{"compound": "CsSn2Bi2", "space_group": "I4/mmm", "method": "r2SCAN+rVV10", "signed spin polarisation of the current (majority +, minority −) [%]": 0.00, "root mean square Fermi velocity [10⁵ m/s]": 9.02, "smallest principal plasma frequency [eV]": 1.49, "ρλ product [10⁻¹⁶ Ω m²]": 22.6, "(ρλ)_min (best transport axis) [10⁻¹⁶ Ω m²]": 15.9, "resistivity scaling figure of merit ρ0 × λ (worst axis) [10⁻¹⁶ Ω m²]": 144.3}
{"compound": "tetragonal Pt8 Ru1", "space_group": "I4/mmm, no. 139", "method": "DFT-r2SCAN", "signed spin polarisation of the current (majority +, minority −) [%]": 31, "smallest principal plasma frequency [eV]": 5.90, "largest principal plasma frequency [eV]": 6.21, "ρλ product [10⁻¹⁶ Ω m²]": 7.7, "(ρλ)_min (best transport axis) [10⁻¹⁶ Ω m²]": 7.1, "resistivity scaling figure of merit ρ0 × λ (worst axis) [10⁻¹⁶ Ω m²]": 8.0}